Calculations on the (0001) face of Ba3YRu2O9 (P6_3/mmc, hexagonal) with r2SCAN yield a H adsorption energy (r2SCAN) of -0.668 eV.

Calculations on the (123) face of Ti5NbRh6 (Immm, orthorhombic) with r2SCAN yield a H adsorption energy (r2SCAN) of -0.85 eV, an OH adsorption energy (r2SCAN) of -1.946 eV and a r2SCAN adsorption energy of H relative to that of OH of 1.09 eV.

Calculations on the (10-1) surface of Bi5Ir2O12 (C2/m) with r2SCAN yield a H adsorption energy (r2SCAN) of -1.08 eV, a CH3 adsorption energy (r2SCAN) of 0.11 eV and a r2SCAN adsorption energy of H relative to that of CH3 of -1.19 eV.

Calculations on the (131) surface of HfZr2C2 (C2/m) (slab: large) with r2SCAN yield a H adsorption energy (r2SCAN) of -1.031 eV.

With r2SCAN, we obtain for the (010) face of W5Al (Cmmm, orthorhombic) a H adsorption energy (r2SCAN) of -0.90 eV, a S adsorption energy (r2SCAN) of -3.34 eV and an E_ads(H) − E_ads(S) (r2SCAN) of 2.44 eV.

With r2SCAN, we obtain for the (10-11) face of hexagonal ZrO (P-62m, hexagonal) (slab: large) a H adsorption energy (r2SCAN) of -0.90 eV.

With r2SCAN, we obtain for the (100) surface of Ta6C5 (C2/m) (slab: large) a H adsorption energy (r2SCAN) of -1.088 eV.

With r2SCAN, we obtain for the (001) face of ErTiSb (I4/mmm, tetragonal) a H adsorption energy (r2SCAN) of -0.37 eV.